{"formula": "monoclinic HfO2", "sg": "P21/c", "case": "Sr on Hf's site next to interstitial H, net spin 0 μB at charge +1 and 1 μB at charge 0", "xc": "HSE", "remark": "one charge is never the lowest (negative U); the host also self-traps holes; such energies were too low in their lab check", "vertical excitation energy from the VBM to the defect level, initial charge state +1 [eV]": 5.28}
{"formula": "monoclinic ZrO2", "sg": "P21/c", "case": "Co on Zr's site, net spin 5 μB at charge +2 and 4 μB at charge +1", "xc": "HISS", "remark": "the same atoms are lower as another defect; the spin is unsure; the host also self-traps holes; such values missed their lab check", "vertical excitation energy from the VBM to the defect level, initial charge state +2 [eV]": 2.28}
{"formula": "4H-SiC", "case": "carbon–silicon divacancy (VC–VSi), hk configuration, C(h) and Si(k) sites, total magnetic moment 0 μ_B for q = -2 and 1 μ_B for q = -3", "xc": "r²SCAN", "remark": "one charge would lose its carrier to a band; such energies were too low in their lab check", "optical ionization energy (vertical) for electron detrapping from charge -3 [eV]": 0.37, "vertical emission energy for radiative capture of a hole by the defect in charge state -3 [eV]": 2.23}
{"formula": "α-Al2O3", "case": "interstitial iridium atom (Ir_i), μ_tot(q = -1) = 0 μB, μ_tot(q = -2) = 1 μB", "xc": "HISS", "remark": "the same atoms are lower as another defect; such values missed their lab check", "optical ionization energy (vertical) for electron detrapping from charge -2 [eV]": 4.55, "vertical emission energy for radiative capture of a hole by the defect in charge state -2 [eV]": 4.90}
{"formula": "β-Si3N4", "sg": "P63/m", "case": "silicon self-interstitial (Si_i), net spin moment: 1 μB for charge -3, 0 μB for charge -4, metastable defect configuration for charge -3", "xc": "HSE", "remark": "an unsure charge correction; such energies were too low in their lab check", "optical ionization energy (vertical) for electron detrapping from charge -4 [eV]": 1.86, "vertical emission energy for radiative capture of a hole by the defect in charge state -4 [eV]": 3.91}
{"formula": "Si-I", "case": "rhodium at a substitutional site (RhSi), μ_tot(q = 0) = 1 μB, μ_tot(q = -1) = 0 μB", "xc": "r²SCAN", "remark": "such energies were too low in their lab check", "optical ionization energy (vertical) for electron detrapping from charge -1 [eV]": 0.20, "vertical emission energy for radiative capture of a hole by the defect in charge state -1 [eV]": 0.57}
{"formula": "ordered Hf0.5Zr0.5O2", "sg": "Pc", "case": "hafnium-site copper (CuHf), net spin moment: 3 μB for charge +2, 4 μB for charge +1, metastable defect configuration for charge +2", "xc": "r²SCAN", "remark": "the same atoms are lower as another defect; may be a broken-symmetry spin state; one charge is never the lowest (negative U); the spin is unsure; one charge would lose its carrier to a band; the host also self-traps holes; such energies were too low in their lab check", "vertical excitation energy from the VBM to the defect level, initial charge state +2 [eV]": 0.30}
{"formula": "monoclinic Ga2O3", "case": "interstitial carbon atom (C_i), μ_tot(q = -1) = 1 μB, μ_tot(q = -2) = 0 μB", "xc": "HSE", "remark": "such energies were too low in their lab check", "optical ionization energy (vertical) for electron detrapping from charge -2 [eV]": 1.62}
{"formula": "bixbyite In2O3", "sg": "Ia-3", "case": "Ni on In's site, on the In site with 6 O neighbours at a mean 2.18 Å, net spin 0 μB at charge +1 and 1 μB at charge 0", "xc": "HSE", "remark": "a lower electronic state was found; the host also self-traps holes; such energies were too low in their lab check", "vertical excitation energy from the VBM to the defect level, initial charge state +1 [eV]": 2.13}
{"formula": "alpha-quartz SiO2", "sg": "P3221", "case": "silicon-site niobium (NbSi), μ_tot(q = 0) = 1 μB, μ_tot(q = -1) = 2 μB", "xc": "r²SCAN", "remark": "such energies were too low in their lab check", "optical ionization energy (vertical) for electron detrapping from charge -1 [eV]": 2.00, "vertical emission energy for radiative capture of a hole by the defect in charge state -1 [eV]": 4.61}
{"formula": "wurtzite AlN", "sg": "P63mc", "case": "N on Al's site, net spin 2 μB at charge -2 and 1 μB at charge -3, in a metastable form at charge -3", "xc": "HSE", "remark": "such energies were too low in their lab check", "optical ionization energy (vertical) for electron detrapping from charge -3 [eV]": 2.72, "vertical emission energy for radiative capture of a hole by the defect in charge state -3 [eV]": 2.87}
{"formula": "InGaZnO4", "sg": "P2/m", "case": "W on In's site, with its cations ordered, on the In site with 6 O neighbours at a mean 2.19 Å, net spin 1 μB at charge +2 and 2 μB at charge +1", "xc": "HISS", "remark": "such values missed their lab check", "optical ionization energy (vertical) for electron detrapping from charge +1 [eV]": 2.07, "vertical emission energy for radiative capture of a hole by the defect in charge state +1 [eV]": 1.98}
{"formula": "B4 ZnO", "case": "zinc-site rhodium (RhZn), μ_tot(q = +1) = 2 μB, μ_tot(q = 0) = 3 μB", "xc": "HSE", "remark": "a lower electronic state was found; such energies were too low in their lab check", "optical ionization energy (vertical) for electron detrapping from charge 0 [eV]": 2.36, "vertical emission energy for radiative capture of a hole by the defect in charge state 0 [eV]": 0.18}
{"formula": "Ge-I", "case": "vacancy–fluorine complex (Vac_Ge–F_i), μ_tot(q = -1) = 2 μB, μ_tot(q = -2) = 1 μB", "xc": "DD-r2SCAN", "remark": "the spin is unsure; such values missed their lab check", "optical ionization energy (vertical) for electron detrapping from charge -2 [eV]": 0.31, "vertical emission energy for radiative capture of a hole by the defect in charge state -2 [eV]": 0.40, "vertical excitation energy from the VBM to the defect level, initial charge state -1 [eV]": 0.66}
{"formula": "zinc-blende Si0.5Ge0.5", "case": "silicon vacancy defect (VSi), atomically ordered alloy, net magnetization 2 μB/cell (q = -2), 1 μB/cell (q = -3)", "xc": "DD-r2SCAN", "remark": "the spin is unsure; such values missed their lab check", "optical ionization energy (vertical) for electron detrapping from charge -3 [eV]": 0.14, "vertical emission energy for radiative capture of a hole by the defect in charge state -3 [eV]": 0.95}
{"formula": "hexagonal GaN", "case": "gallium-site niobium (NbGa), μ_tot(q = +2) = 0 μB, μ_tot(q = +1) = 1 μB", "xc": "r²SCAN", "remark": "such energies were too low in their lab check", "optical ionization energy (vertical) for electron detrapping from charge +1 [eV]": 1.07, "vertical emission energy for radiative capture of a hole by the defect in charge state +1 [eV]": 1.29}
{"formula": "HfSiO4", "sg": "I41/amd", "case": "silicon-site phosphorus (PSi), μ_tot(q = +1) = 0 μB, μ_tot(q = 0) = 1 μB", "xc": "HISS", "remark": "one charge is never the lowest (negative U); such values missed their lab check", "optical ionization energy (vertical) for electron detrapping from charge 0 [eV]": 4.06, "vertical emission energy for radiative capture of a hole by the defect in charge state 0 [eV]": 4.15}